Calculated properties

compound, space group, case, theory, phonon frequency at which cumulative κ_lat reaches 50% of the total [cm⁻¹], phonon frequency at which cumulative κ_lat reaches 90% of the total [cm⁻¹]
Zn2SeS, No. 115, at 300 kelvin, DFT-r2SCAN, 42, 87
AgBS2, No. 161, at 300 kelvin, DFT-r2SCAN, 21, 99